formula, space group, case, theory, remark, result
bare bixbyite Y2O3(111), -, "surface Y atom (bonded to 5 O, and to 2 O of the adsorbate; 1.1 Å below the adsorbate-free surface's top heavy atom) beside reacted acetylacetone (enol) (split into C5H7O2 (on Y) and H (on O)), coverage 0.52 per nm²", r2SCAN ΔSCF on r2SCAN+rVV10 geometries, "its lab check passed, but had no case like this; other products may be lower; less sure for a transition metal in a compound", Y 3d5/2 core-level shift with respect to the substrate line 0.35 eV; initial-state Y 3d5/2 chemical shift referenced to the substrate signal 0.26 eV; ΔBE_final(Y 3d5/2) vs. substrate peak 0.09 eV
hydroxylated (001) surface of monoclinic ZrO2 with 7.5 bridging OH groups per nm², -, "Zr atom (in C6H18N3Zr; bonded to 3 N, and to 3 O of the surface) of the adsorbed product of the step O-H* + Zr(NMe2)4 → O-Zr(NMe2)3* + HNMe2, coverage 0.93 per nm²", HSE06 ΔSCF on r2SCAN+rVV10 geometries, "its lab check passed, but had no case like this; the product may have lower forms; less sure for a transition metal in a compound", Zr 3d5/2 core-level shift with respect to the substrate line -1.02 eV
"C(100)-(2×1):F diamond, singly F-terminated dimer atoms", -, "etch step F(g) → F (on the site's own C), with the surface's C-C parted (the first reaction of F• near the C-C back bond of (*C)2(*CF)CF), 1.01 nm² cell", HSE06-D3(BJ)//r2SCAN+rVV10 with a CCSD(T) cluster correction, this method missed its lab check on barriers; another bond may react more easily; semilocal DFT tends to lower or remove radicals' barriers, activation energy from the adsorbed state 3.06 eV; TS energy relative to separated reactants 3.08 eV; reverse activation energy 1.45 eV
a Si vacancy near the interface of SiO2 on 4H-SiC(1-100), -, "1.9 Å into the 4H-SiC from interface 1, at a site bonded to 4 C", r2SCAN, one site in one model; the defect moves or rebonds away from this site; a broken-symmetry spin state; the same calculation in HSE06 missed its lab check, "Hubbard U of the defect level, U_eff, with q = -1 as the middle charge state 0.25 eV"
adsorbed HfI4 on the silicon-terminated (210) surface of HfSi (indexed with b < c < a), -, -, detailed balance with unit sticking on RPBE//rev-vdW-DF2, the same calculation in rev-vdW-DF2 missed its lab check on binding energies, log10(k_des/s⁻¹) at 200 °C 3.1; log10(k_des/s⁻¹) at 300 °C 5.6; log10(k_des/s⁻¹) at 400 °C 7.3
individual Ir adatom at the Au(111) B-step with triangular microfacets, -, -, r2SCAN+rVV10, "this method missed its lab check on barriers; the adatom is metastable, as it's lower once it enters or rearranges the surface; functionals disagree on its spin", "activation energy for adatom hopping on the upper terrace 0.146 eV; step-edge diffusion barrier (hopping along the step's foot) 0.556 eV; hopping barrier for interlayer transport down the step, measured from the upper-edge site 0.552 eV; Schwoebel barrier for hopping over the step edge (descent saddle less terrace saddle) 0.242 eV; step-descent barrier by exchange, from the upper step edge 0.033 eV; Ehrlich–Schwoebel barrier for exchange (step-descent saddle energy minus terrace saddle energy) -0.277 eV"
the product complex of the gas-phase protolysis Pt(CH3O)2F4 + CH3OH → Pt(CH3O)3F3 + HF, -, triplet, r2SCAN-D4//ωB97X-D3(BJ), not checked against measurements; strong spin-orbit coupling is left out, ΔH(298 K) relative to separated reactants -73.0 kJ mol⁻¹
gallium nitride, -, "sulfur at the nitrogen position next to the gallium vacancy (S_{N}–V_{Ga}), charge -1, C1 but nearly Cs symmetry, local vibrational mode: the 3rd highest of 4, in a phonon gap", r2SCAN, -, kinetic energy distribution (KED) fraction for the S atom in the defect 0.53; mode kinetic energy fraction on the larger contributor of 2 nearby N atoms 0.08; mode KE fraction on one Ga at 2.26 Å from defect S (higher of 2 values) 0.07; lesser of the fractional contributions to the mode kinetic energy from the 2 Ga neighbours 2.26 Å away from the S of the defect 0.06; fractional contribution to the mode kinetic energy from a Ga neighbour 2.24 Å away from the S of the defect 0.05; fraction of the mode's kinetic energy on a nearby N atom (smaller contribution of 2 such atoms) 0.03
adsorbed AlCl3 on the Al-terminated (001) surface of θ-CuAl2 with a 1-dimethylamino-2-propoxide (dmap) precoverage of 2.2 per nm², -, "1.83 nm² cell, dmap: 1-dimethylamino-2-propoxide", r2SCAN+rVV10//rev-vdW-DF2, "the same calculation in rev-vdW-DF2 missed its lab check on clean surfaces; the surface itself rearranges; the layer rearranges into a higher form than its reference, and a lower one may exist; the clean surface's cell may differ in width", "change in adsorbate binding energy from the clean surface (positive = weakened, negative = strengthened) -0.40 eV"
InAs, F-43m, "in shear on (111) along [11-2], other stresses relaxed", r2SCAN, -, volume strain ε_V under 21% applied shear strain -1.4 %; volume strain ε_V under 24.5% applied shear strain -1.9 %; volume strain ε_V under 28% applied shear strain -2.5 %; volume strain ε_V under 31.5% applied shear strain -3.2 %; volume strain ε_V under 35% applied shear strain -4.0 %; volume strain ε_V under 38.5% applied shear strain -5.0 %
(010) slab in vacuum with 10 cation layers cleaved from bulk θ-Al2O3 (space group C2/m), -, "indexed on a 11.8 × 2.9 × 5.6 Å cell, with 3 HF taken up on each face per 64 Å² cell", r2SCAN+rVV10, not checked against measurements, "cation interlayer distance d_1,2, counted from the surface and averaged over the two sides of the slab 1.356 Å; cation interlayer distance d_2,3, counted from the surface and averaged over the two sides of the slab 1.500 Å; cation interlayer distance d_3,4, counted from the surface and averaged over the two sides of the slab 1.435 Å; cation interlayer distance d_4,5, counted from the surface and averaged over the two sides of the slab 1.462 Å; cation interlayer distance d_5,6, counted from the surface and averaged over the two sides of the slab 1.445 Å"
a-InZnO (In:Zn = 1:2), -, "O atom (bonded to 1 In and 3 Zn; to 4 Zn without the defect; 2.81 Å from the defect) at an O vacancy holding one H (charge +1; as H on metal; the missing O was bonded to 2 In and 2 Zn; nearest metals Zn at 1.9 Å, In at 2.0 Å, Zn at 2.3 Å, In at 2.4 Å and Zn at 3.3 Å)", LAK on r2SCAN geometries, such values missed their lab check; a learned potential made the glass, electric quadrupole coupling constant C_Q of the O-17 nucleus -2.34 MHz
clean (100) surface of copper, -, "Zn atom (in C2H5Zn; bonded to C, and to 4 Cu of the surface) of the adsorbed product of the step ZnEt2 → ZnEt* + Et*, coverage 0.99 per nm²", PBEsol ΔSCF on r2SCAN+rVV10 geometries, not checked against measurements; the product may have lower forms, work-function-corrected Zn 2p3/2 core-level shift relative to Zn bonded to 2 C in gaseous ZnEt2 (adsorbate-free surface Φ added) -2.53 eV
(101)-oriented alpha-cristobalite SiO2 with 4.9 Q3 Si-OH surface sites per nm², -, "band of the O-C stretch of CH3 bonded to O (the 2nd highest in wavenumber of 3 such; one mode per cell) at the reacting site before the step O-Hf(OMe)3* + H2O → O-Hf(OH)(OMe)2* + MeOH (earlier: Hf(OMe)4 monomer binds at O-H and loses OMe as MeOH), 1.6 nm² cell", PBEsol, "not checked against measurements; rough, from few k-points", "I_IR per cell (in-plane, x + y) 210 km/mol"
m-hafnium oxide, -, "calcium at the hafnium position next to titanium at the hafnium position (Ca_{Hf}–Ti_{Hf}), in its lowest form at each charge", r2SCAN, the pair may not be bound; the supercell may bias an open shell's anisotropy; not checked against measurements, "minimum eigenvalue of the elastic dipole tensor P(q = -3), electron chemical potential at the VBM (positive for a defect that expands the host) 6.8 eV; elastic dipole tensor, middle principal component, q = -3, E_F at VBM, positive if the defect expands the lattice 8.2 eV; largest eigenvalue of the defect force-dipole tensor at charge -3, with the Fermi level at the valence band edge (positive when the defect expands the lattice) 20.5 eV"
the gas-phase protolysis Zr(N(CH3)2)4 + HCOOH → Zr(N(CH3)2)3(HCOO) + HN(CH3)2, -, -, ωB97X-D3(BJ), -, reacting Zr-N bond length in reactant 1 2.05 Å; Mayer bond order (MBO) of the reactive Zr–N bond in the first reactant 0.90; Hirshfeld atomic charge on zirconium in reactant 1 0.67 e; separation between the H and O atoms of the second reactant's reacting bond 0.97 Å; second-reactant Mayer bond order for the H–O bond that undergoes reaction 0.95
aqueous cleavage of the Si-O bond of Si(OH)2-O in the ring Si(OH)2O(SiH2O) (a cluster model of strained SiO2) by F⁻ with NH4⁺, -, "3 further explicit waters, etchant at 1 mol/L, its parts already together, associative path", ωB97M-V/C-PCM//B3LYP-D4, this method missed its lab check, Gibbs free energy barrier at 25 °C (largest rise from the reactants or any preceding minimum) 19.1 kJ mol⁻¹; log10 of the Eyring rate constant per bond (s⁻¹) at 25 °C and 1 M preassociated etchant 9.4
Ta at the Σ5 [001] symmetric tilt grain boundary with (310) boundary plane in fcc Ir, -, "substituting for Ir, 4.28 solute atoms per nm²", PBEsol + spin-orbit coupling + Landauer transport, the same calculation in r2SCAN missed its lab check on pure metals' clean boundaries; may not be converged, additional specific resistance due to the solute 0.21 fΩ m²; specific resistance (resistance × area) 1.04 fΩ m²; mean reflection coefficient for electrons 66.9 %; conductance per area from the Landauer formula 0.6456 ×10¹⁵ S/m²
a-GaZnO (Ga:Zn = 1:2), -, "O atom (neighbours Zn at 1.87 Å (which has 4 O), Ga at 1.91 Å (3 O), Zn at 2.00 Å (4 O), Zn at 2.14 Å (5 O); 2.58 Å from the defect) at an O vacancy holding one H (charge -1; as H on metal; the missing O was bonded to 1 Ga and 3 Zn; nearest metals Zn at 1.7 Å, Ga at 1.9 Å, Zn at 1.9 Å, Zn at 2.0 Å and Zn at 3.5 Å)", r2SCAN, "such values missed their lab check; a learned potential made the glass; it may ionize in a larger cell; metals trap two of the electrons, and in HSE06 such forms are almost never as stable as charge +1", electric quadrupole coupling constant C_Q of the O-17 nucleus -3.19 MHz; asymmetry η_Q of the quadrupole coupling tensor 0.81
amorphous In-Ga oxide (In:Ga = 1:2), -, "O atom (bonded to 1 In and 2 Ga; 3.41 Å from the defect) at an O vacancy (charge 0; the missing O was bonded to 2 In and 1 Ga; nearest metals In at 1.6 Å, Ga at 1.8 Å, In at 2.7 Å, Ga at 3.0 Å and Ga at 3.3 Å)", HSE06 on r2SCAN geometries, such values missed their lab check; a learned potential made the glass, electric quadrupole coupling constant C_Q of the O-17 nucleus 4.95 MHz
wurtzite cadmium sulfide, -, "interstitial potassium (K_{i}), with the pure elements as reservoirs", rev-vdW-DF2 with HSE06 band edges, a lower state may be missing; not checked against measurements, "ΔH_f (E_F = E_VBM + E_g/2) -0.68 eV; energetically most favorable charge state, Fermi level halfway between VBM and CBM 1 e"
4H-silicon carbide, -, "vanadium at the carbon position, 4H polytype, quasi-cubic (k) C site, charge +3, V relaxed off the site, like an interstitial beside a vacancy", HSE06 (partly with r2SCAN force constants) + T-matrix, "not checked against measurements; the defect's scattering is probably a little low; a charged defect's resonance can depend on the cell's size; from a small supercell, whose images affect the defect strongly", "lowest frequency of resonant phonon scattering, identified from phase shifts, sharp or broad 4.4 THz"
thulium-doped tetragonal Hf0.5Zr0.5O2 (space group P42/nmc) with Tm on 18.8% of its cation sites and compensating vacancies on 4.69% of its O sites, -, "stress-free, one quasi-random Hf13Zr13Tm6O61 cell", r2SCAN, the same calculation in r2SCAN+rVV10 missed its lab check; the polar phase is strongly distorted; nearer to cubic than to tetragonal, energy relative to the polar o-phase (Pca2_1) -42.4 meV per formula unit
diffusion of the interstitial H along the coincidence interface of Al3Sc(111) with N-terminated TiN(111), -, "matched at 1:4 surface cells, rotated by 0°, TiN strained by -3.4% and -3.4%", r2SCAN, this method missed its lab check; an idealized interface, "migration barrier along [10-1] 0.76 eV; migration barrier along [-12-1] 0.76 eV; migration barrier along the easiest direction, referenced to bulk 0.60 eV; migration barrier in the easiest direction minus the bulk's, plus the segregation energy -0.30 eV"